Computed values

Compound  Symmetry  Theory  Magnetic moment [μB/atom]
LaSnF7  Pmmn, #59  r²SCAN  0.00